First-principles data

At the r2SCAN+rVV10 level, a surface Pt atom (bonded to 9 Pt, and to Cl of the adsorbate; level with the adsorbate-free surface's top heavy atom; one of 5 alike) beside the adsorbed product of the step MoOCl4 → MoOCl3* + Cl* on bare Pt(111) slab (adsorption density 0.94 nm⁻²) (remark: the program warned about the relaxation's electronic state; the product may have lower forms) shows a shortest bond length Pt-Pt of 2.69 Å, a longest bond length Pt-Pt of 2.98 Å and a bond length Pt-Cl (to the adsorbate) of 2.47 Å.